compound	case	functional	bond length H-Ti (at the defect) [Å]
MgO	pair made of substitutional Ti on the Mg site and H in an interstitial position, defect charge +1, point group C3v	PBEsol at r²SCAN's lattice	1.571